Computed values

Formula & Space group & Functional & Result \\
\hline
LaPd2Au3 & P6/mmm & DFT (r2SCAN) & electron occupation of the 5d subshell per lanthanum atom 1.9; DOS-weighted average of E − EF over occupied La 5d states -3.30 eV; electron occupation of the 4f subshell per lanthanum atom 0.2; DOS-weighted average of E − EF over occupied La 4f states -2.51 eV; electron occupation of the 4d subshell per palladium atom 9.4; DOS-weighted average of E − EF over occupied Pd 4d states -2.84 eV \\
Zr2Ni2SnSb & I-42d & DFT (r2SCAN) & electric field gradient Vzz at Zr 1.60 ×10²¹ V/m²; EFG asymmetry (Zr) 1; size of the Zr NMR quadrupolar coupling CQ 6.79 MHz; highest NQR transition frequency for Zr 1.80 MHz; electric field gradient Vzz at Ni -1.20 ×10²¹ V/m²; EFG asymmetry (Ni) 0.97 \\
Kurrol's salt (NaPO3) & P2_1/c & DFT (r2SCAN) & mean Bader effective charge QB of Na 0.90 e; mean Bader effective charge QB of P 3.86 e; mean Bader effective charge QB of O -1.59 e \\
Na2PuHfS4 & P2/m & DFT (r2SCAN) & heat of formation -1.79 eV per atom \\
Sr2NiMoO6 & P2_1/c & hybrid DFT (HSE06) & calculated smallest valence-to-conduction band separation at the same k-point 3.51 eV \\
AgMn2SnSe4 & I-42m & r2SCAN+rVV10 & heat of formation -0.54 eV per atom \\
Ca2Mg3Ir & P63/mmc & DFT (r2SCAN) & ratio of absorption cross-section to particle volume for a small sphere suspended in water at wavelengths of 400 to 700 nm 22 μm²/μm³; ratio of absorption cross-section to particle volume for a small sphere suspended in water at wavelengths of 700 to 1350 nm 5.0 μm²/μm³ \\
Ba2NAt & R-3m & r2SCAN+rVV10 shifted to the HSE06 gap & static refractive index n(0) 2.37; high-frequency dielectric constant 5.62; refractive index at a wavelength of 589 nm 2.59; birefringence in the long-wavelength limit 0.019; birefringence value (Δn) at λ = 589 nm 0.022; absorption threshold for vertical transitions at α = 1 μm⁻¹ 2.39 eV \\
NaBa2AgO4 & P4/mmm & hybrid DFT (HSE06) & calculated smallest valence-to-conduction band separation at the same k-point 2.38 eV; calculated energy gap including spin-orbit interaction 2.37 eV \\
RbTlHfS3 & P21/m & r2SCAN+rVV10 & energy separation between the two highest valence bands 0.11 eV \\
C5H6N4 & P-1 & r2SCAN+rVV10 & effective mass of electrons at an angle of 14° to the crystallographic c axis 1.9 m0; electron eff. mass (12° off the (100) normal) 3.2 m0; effective mass of electrons (13° from the normal to the a–c plane) 4.9 m0 \\
TlPaTiO5 & C2/c & DFT (r2SCAN) & calculated bandgap energy 3.23 eV \\
HfCoB3 & Cmcm & DFT (r2SCAN) & elastic constant C44 198 GPa; elastic constant C55 221 GPa; elastic constant C66 215 GPa \\
RbCdAuS2 & P2/c & r2SCAN+rVV10 & density-of-states mass of conduction electrons 0.65 m0; effective density of states in the conduction band at 300 K 1.3e+19 per cm³; energy difference between the first and second conduction bands 0.13 eV; hole effective mass mp* 0.96 m0; mdh* 1.0 m0; hole effective density of states (Nv) at 300 K 2.6e+19 per cm³ \\
C19H15NO4 & P-1 & r2SCAN+rVV10 & electron occupation of the 2p subshell per nitrogen atom 3.4; barycentre of the filled part of the N 2p band referenced to the valence band edge Ev -5.44 eV \\
RhZn6 & Cmmm & DFT (r2SCAN) & electron occupation of the 4d subshell per rhodium atom 8.9; DOS-weighted average of E − EF over occupied Rh 4d states -2.55 eV; electron occupation of the 3d subshell per zinc atom 10; DOS-weighted average of E − EF over occupied Zn 3d states -7.56 eV \\
Y6SnSe2S3 & C2/m & DFT (r2SCAN) & electric field gradient Vzz at Sn 3.90 ×10²¹ V/m²; EFG asymmetry (Sn) 0.30; electric field gradient Vzz at Se 3.29 ×10²¹ V/m²; EFG asymmetry (Se) 0.53 \\
Ag2InBi2 & P21/m & r2SCAN+rVV10 & ε2 at 3 eV excluding the intraband (Drude) term 8.9; ε2 at 5 eV excluding the intraband (Drude) term 3.8 \\
Rb2RhF6 & P-3m1 & r2SCAN shifted to the HSE06 gap & static refractive index n(0) 1.62; high-frequency dielectric constant 2.62; refractive index at a wavelength of 589 nm 1.67; birefringence in the long-wavelength limit 0.034; birefringence value (Δn) at λ = 589 nm 0.065; absorption threshold for vertical transitions at α = 1 μm⁻¹ 2.39 eV \\
Zr2RhIr & Pm & DFT (r2SCAN) & elastic constant C44 60.8 GPa; elastic constant C55 8.5 GPa; elastic constant C66 80.7 GPa; elastic constant C15 18.8 GPa; elastic constant C25 -5.1 GPa; elastic constant C35 2.1 GPa \\
KCo(SO4)2 & C2/m & r2SCAN+U & net magnetic moment μ 0.00 μB per atom \\
α-AuSe & C2/m & r2SCAN+rVV10 & density of states at the Fermi level 0.10 per eV per atom \\
NaFeIO6 & P312 & DFT (r2SCAN) & cell volume per atom 12.5 Å³/atom \\
Cs2RbIn9 & I-4m2 & DFT (r2SCAN) & energy separation between the two highest valence bands 0.34 eV \\